DFT results

TlCoCl3 (P63/mmc); DFT-r2SCAN; magnetic moment 0.60 μB per atom